HSE06 on r2SCAN geometries gives a Zn atom (bonded to 4 O at 1.97 to 1.99 Å) in amorphous InZnO_x (In/Zn = 1/1) (pristine, quenched model 7) (remark: such values missed their lab check; a learned potential made the glass) a ⁶⁷Zn quadrupole coupling constant (C_Q) of -16.0 MHz.

LAK on r2SCAN geometries predicts that a Zn atom (bonded to 4 O; 3.68 Å from the defect) at an O vacancy holding one H (charge -1; as H on metal; the missing O was bonded to 2 In, 1 Ga and 1 Zn; nearest metals Ga at 1.8 Å, In at 2.1 Å, In at 2.2 Å, Zn at 2.2 Å and In at 3.5 Å) in a-InGaZnO (In:Ga:Zn = 5:1:3) (remark: such values missed their lab check; a learned potential made the glass; it may ionize in a larger cell; metals trap two of the electrons, and in HSE06 such forms are almost never as stable as charge +1) has a ⁶⁷Zn quadrupole coupling constant (C_Q) of 17.0 MHz.

HSE06 on r2SCAN geometries predicts that a Zn atom (bonded to 4 O; 3.59 Å from the defect) at an O vacancy with one H 2.3 Å away (charge +1; as H on metal; the missing O was bonded to 1 In, 1 Ga and 1 Zn; the metals nearest to the vacant site are In at 2.1 Å, Zn at 2.4 Å, Ga at 3.3 Å, In at 3.5 Å and Zn at 3.7 Å) in InGaZnO4 in a low-density amorphous state at 5.24 g/cm³ (remark: such values missed their lab check; a learned potential made the glass; includes a lasting rearrangement of the glass) has a ⁶⁷Zn quadrupole coupling constant (C_Q) of -32.9 MHz.

r²SCAN predicts that a Zn atom (bonded to 5 O; 3.05 Å from the defect) at an O vacancy (charge +2; the missing O was bonded to 1 In and 2 Ga; nearest metals In at 2.2 Å, Ga at 2.4 Å, Ga at 2.8 Å, Ga at 2.9 Å and Zn at 3.0 Å) in a-InGaZnO (In:Ga:Zn = 1:3:2) (remark: such values missed their lab check; a learned potential made the glass) has a ⁶⁷Zn quadrupole coupling constant (C_Q) of -17.9 MHz and an electric field gradient asymmetry parameter of 0.84.

LAK on r2SCAN geometries predicts that a Zn atom (bonded to 4 O; 3.94 Å from the defect) at an O vacancy (charge +2; the missing O was bonded to 1 In and 3 Zn; nearest metals Zn at 2.4 Å, In at 2.4 Å, Zn at 2.5 Å, Zn at 2.7 Å and Zn at 2.9 Å) in amorphous InZnO_x (In/Zn = 1/3) (remark: such values missed their lab check; a learned potential made the glass; the sign means little, as η is near 1) has a ⁶⁷Zn quadrupole coupling constant (C_Q) of -22.6 MHz.

r²SCAN predicts that a Zn atom (bonded to 4 O; to 5 O without the defect; 3.15 Å from the defect) at an O vacancy (charge +2; the missing O was bonded to 2 Ga and 1 Zn; nearest metals Ga at 1.8 Å, Zn at 1.9 Å, Ga at 2.7 Å, In at 3.1 Å and Zn at 3.1 Å) in a-InGaZnO (In:Ga:Zn = 1:3:6) (remark: such values missed their lab check; a learned potential made the glass) has a ⁶⁷Zn quadrupole coupling constant (C_Q) of -15.3 MHz and an electric field gradient asymmetry parameter of 0.79.

HSE06 on r2SCAN geometries predicts that a Zn atom (bonded to 4 O at 1.94 to 2.01 Å) in amorphous InZnO_x (In/Zn = 1/5) (pristine, quenched model 4) (remark: such values missed their lab check; a learned potential made the glass) has a ⁶⁷Zn quadrupole coupling constant (C_Q) of 22.1 MHz.

r²SCAN predicts that a Zn atom (bonded to 4 O; 2.52 Å from the defect) at interstitial H (charge -1; as a hydroxyl; nearest metals Ga at 2.5 Å, Zn at 2.5 Å, Zn at 2.5 Å, Zn at 2.6 Å and Ga at 2.7 Å) in amorphous GaZnO_x (Ga/Zn = 2/1) (remark: such values missed their lab check; a learned potential made the glass; metals trap two of the electrons; includes a lasting rearrangement of the glass) has a ⁶⁷Zn quadrupole coupling constant (C_Q) of 22.4 MHz and an electric field gradient asymmetry parameter of 0.86.

r²SCAN predicts that a Zn atom (bonded to 4 O; 3.78 Å from the defect) at an O vacancy holding one H (charge -1; as H on metal; the missing O was bonded to 1 In, 1 Ga and 2 Zn; nearest metals Ga at 1.5 Å, Zn at 1.9 Å, In at 2.0 Å, Zn at 2.7 Å and Zn at 2.8 Å) in a-InGaZnO (In:Ga:Zn = 5:1:6) (remark: such values missed their lab check; a learned potential made the glass; it may ionize in a larger cell; metals trap two of the electrons, and in HSE06 such forms are almost never as stable as charge +1) has a ⁶⁷Zn quadrupole coupling constant (C_Q) of -19.1 MHz and an electric field gradient asymmetry parameter of 0.41.

r²SCAN gives a Zn atom (bonded to 4 O; 3.37 Å from the defect) at interstitial H (charge -1; as a hydroxyl; nearest metals Zn at 2.5 Å, Zn at 2.6 Å, In at 2.8 Å, Ga at 3.0 Å and In at 3.2 Å) in a-InGaZnO (In:Ga:Zn = 2:1:3) (remark: such values missed their lab check; a learned potential made the glass; it may ionize in a larger cell; metals trap two of the electrons, and in HSE06 such forms are almost never as stable as charge +1; includes a lasting rearrangement of the glass) a ⁶⁷Zn quadrupole coupling constant (C_Q) of -23.2 MHz and an electric field gradient asymmetry parameter of 0.23.

HSE06 on r2SCAN geometries gives a Zn atom (bonded to 4 O; 2.99 Å from the defect) at an O vacancy (charge +2; the missing O was bonded to 1 Ga and 2 Zn; nearest metals Zn at 2.4 Å, Ga at 2.4 Å, Zn at 3.0 Å, Zn at 3.2 Å and Zn at 3.5 Å) in amorphous Ga-Zn oxide (Ga:Zn = 1:2) (remark: such values missed their lab check; a learned potential made the glass) a ⁶⁷Zn quadrupole coupling constant (C_Q) of 35.2 MHz.

LAK on r2SCAN geometries predicts that a Zn atom (bonded to 4 O; 3.29 Å from the defect) at interstitial H (charge -1; as a hydroxyl; nearest metals Zn at 2.5 Å, Zn at 2.6 Å, Zn at 2.7 Å, Zn at 2.8 Å and Zn at 2.9 Å) in amorphous Ga-Zn oxide (Ga:Zn = 1:5) (remark: such values missed their lab check; a learned potential made the glass; metals trap two of the electrons, and in HSE06 such forms are almost never as stable as charge +1; includes a lasting rearrangement of the glass) has a ⁶⁷Zn quadrupole coupling constant (C_Q) of -15.8 MHz.

HSE06 on r2SCAN geometries gives a Zn atom (bonded to 4 O; 3.44 Å from the defect) at an O vacancy with one H 2.4 Å away (charge -1; as H on metal; the missing O was bonded to 2 In and 2 Zn; the metals nearest to the vacant site are In at 1.8 Å, Zn at 2.2 Å, In at 2.4 Å, Zn at 2.4 Å and Zn at 3.5 Å) in amorphous InZnO_x (In/Zn = 1/2) (remark: such values missed their lab check; a learned potential made the glass; it may ionize in a larger cell; metals trap two of the electrons, and in HSE06 such forms are almost never as stable as charge +1) a ⁶⁷Zn quadrupole coupling constant (C_Q) of 16.2 MHz.

r²SCAN gives a Zn atom (bonded to 4 O; to 5 O without the defect; 3.68 Å from the defect) at an O vacancy (charge +2; the missing O was bonded to 3 In and 1 Zn; nearest metals Zn at 2.1 Å, In at 2.4 Å, In at 2.5 Å, In at 3.0 Å and Zn at 3.7 Å) in amorphous InZnO_x (In/Zn = 2/1) (remark: such values missed their lab check; a learned potential made the glass; includes a lasting rearrangement of the glass) a ⁶⁷Zn quadrupole coupling constant (C_Q) of -13.7 MHz and an electric field gradient asymmetry parameter of 0.39.

r²SCAN gives a Zn atom (bonded to 4 O; 2.72 Å from the defect) at interstitial H (charge +1; as a hydroxyl; nearest metals Zn at 2.5 Å, In at 2.7 Å, Zn at 2.7 Å, In at 2.8 Å and In at 3.5 Å) in a-InGaZnO (In:Ga:Zn = 2:1:2) (remark: such values missed their lab check; a learned potential made the glass; includes a lasting rearrangement of the glass) a ⁶⁷Zn quadrupole coupling constant (C_Q) of 19.3 MHz and an electric field gradient asymmetry parameter of 0.51.

HSE06 on r2SCAN geometries gives a Zn atom (bonded to 5 O; to 6 O without the defect; 3.14 Å from the defect) at interstitial H (charge -1; as a hydroxyl; nearest metals Ga at 2.3 Å, Ga at 2.4 Å, Ga at 2.6 Å, Ga at 2.7 Å and Zn at 3.1 Å) in amorphous GaZnO_x (Ga/Zn = 5/1) (remark: such values missed their lab check; a learned potential made the glass; metals trap two of the electrons) a ⁶⁷Zn quadrupole coupling constant (C_Q) of -13.3 MHz.

r²SCAN gives a Zn atom (bonded to 4 O; 2.57 Å from the defect) at interstitial H (charge +1; as a hydroxyl; nearest metals Ga at 2.4 Å, Zn at 2.6 Å, Ga at 2.7 Å, Zn at 2.9 Å and Ga at 3.1 Å) in amorphous Ga-Zn oxide (Ga:Zn = 1:1) (remark: such values missed their lab check; a learned potential made the glass) a ⁶⁷Zn quadrupole coupling constant (C_Q) of 7.1 MHz and an electric field gradient asymmetry parameter of 0.45.

HSE06 on r2SCAN geometries gives a Zn atom (bonded to 4 O at 1.88 to 2.05 Å) in a-InGaZnO (In:Ga:Zn = 4:1:1) (pristine, quenched model 7) (remark: such values missed their lab check; a learned potential made the glass) a ⁶⁷Zn quadrupole coupling constant (C_Q) of 21.9 MHz.

LAK on r2SCAN geometries gives a Zn atom (bonded to 4 O; 3.38 Å from the defect) at interstitial H (charge -1; as a hydroxyl; nearest metals Zn at 2.6 Å, In at 2.7 Å, In at 3.0 Å, In at 3.1 Å and In at 3.1 Å) in a-InGaZnO (In:Ga:Zn = 2:1:1) (remark: such values missed their lab check; a learned potential made the glass; metals trap two of the electrons, and in HSE06 such forms are almost never as stable as charge +1; includes a lasting rearrangement of the glass) a ⁶⁷Zn quadrupole coupling constant (C_Q) of -15.4 MHz.

HSE06 on r2SCAN geometries predicts that a Zn atom (bonded to 4 O; 2.54 Å from the defect) at interstitial H (charge +1; as a hydroxyl; nearest metals Ga at 2.4 Å, Zn at 2.5 Å, Ga at 2.7 Å, Zn at 2.8 Å and In at 2.9 Å) in amorphous In-Ga-Zn oxide (In:Ga:Zn = 1:1:2) (remark: such values missed their lab check; a learned potential made the glass) has a ⁶⁷Zn quadrupole coupling constant (C_Q) of 19.7 MHz.

r²SCAN gives a Zn atom (bonded to 3 O and 1 H; to 4 O without the defect; 1.73 Å from the defect) at an O vacancy holding one H (charge -1; as H on metal; the missing O was bonded to 1 In and 2 Zn; nearest metals Zn at 1.7 Å, Zn at 1.9 Å, In at 2.3 Å, Ga at 3.3 Å and Ga at 3.7 Å) in amorphous In-Ga-Zn oxide (In:Ga:Zn = 1:2:1) (remark: such values missed their lab check; a learned potential made the glass; metals trap two of the electrons, and in HSE06 such forms are almost never as stable as charge +1) a ⁶⁷Zn quadrupole coupling constant (C_Q) of 17.6 MHz and an electric field gradient asymmetry parameter of 0.56.

r²SCAN gives a Zn atom (bonded to 5 O at 1.92 to 2.37 Å) in a-InGaZnO (In:Ga:Zn = 3:2:1) (pristine, quenched model 8) (remark: such values missed their lab check; a learned potential made the glass) a ⁶⁷Zn quadrupole coupling constant (C_Q) of 13.9 MHz and an electric field gradient asymmetry parameter of 0.69.

HSE06 on r2SCAN geometries gives a Zn atom (with a share of the trapped electrons; neighbours O at 1.86, 2.00 and 2.21 Å; nearest metal In at 2.60 Å; 1.64 Å from the defect) at an O vacancy with one H 3.7 Å away (charge -1; as H on metal; the missing O was bonded to 1 In, 1 Ga and 2 Zn; the metals nearest to the vacant site are Zn at 1.6 Å, In at 2.0 Å, In at 2.2 Å, Zn at 2.3 Å and Ga at 3.0 Å) in a-InGaZnO (In:Ga:Zn = 4:2:3) (remark: such values missed their lab check; a learned potential made the glass; it may ionize in a larger cell; metals trap two of the electrons, and in HSE06 such forms are almost never as stable as charge +1; the sign means little, as η is near 1) a ⁶⁷Zn quadrupole coupling constant (C_Q) of -27.3 MHz and an electric field gradient asymmetry parameter of 0.90.

HSE06 on r2SCAN geometries predicts that a Zn atom (bonded to 4 O; 3.25 Å from the defect) at interstitial H (charge +1; as a hydroxyl; nearest metals Zn at 2.4 Å, In at 2.5 Å, Zn at 2.5 Å, In at 2.6 Å and Zn at 2.7 Å) in a-InGaZnO (In:Ga:Zn = 1:1:4) (remark: such values missed their lab check; a learned potential made the glass; includes a lasting rearrangement of the glass) has a ⁶⁷Zn quadrupole coupling constant (C_Q) of 36.7 MHz.